Computed values

Hf$_{4}$ZrTi$_{3}$O$_{4}$ (Cm, no. 8), -1.6% (010) biaxial strain by TM => density of states within about 0.4 eV of the Fermi energy 0.331 states/eV per atom
B2 CsBr by MS0 => atomic volume 41.4 Å3/atom
C20H17N3O3 (P1), at 1.5 GPa by mTASK => calculated minimum vertical band gap 3.890 eV
Fe$_{3}$GaTl$_{2}$ (P4/mmm, no. 123) by HSE06 hybrid DFT (remark: doubtful) => density of states within about 0.2 eV of the Fermi energy 0.378 states/eV per atom, electron spin polarization in an energy window around E$_{F}$ -37.29 %
In$_{2}$GaAl$_{2}$N$_{5}$ (I$\bar{4}$m2, no. 119) by DFT (PBEsol) => atomic volume 12.5 Å3/atom
InCuAl$_{2}$O$_{4}$ (P$\bar{6}$m2, no. 187) by r2SCAN meta-GGA => atomic volume 10.8 Å3/atom
VSnNbS6 (R3) by TASK => density of states within about 0.2 eV of the Fermi energy 0.531 states/eV per atom, electron spin polarization in an energy window around E$_{F}$ 50.41 %, largest single-site spin moment (m$_{max}$) 1.684 μB
ZrSnS$_{2}$Se$_{2}$ (P3m1, no. 156), -2.4% (0001) biaxial strain by rev-vdW-DF2 => strain energy per atom 12.99 meV per atom, average in-plane stress (tensile positive) -3.659 GPa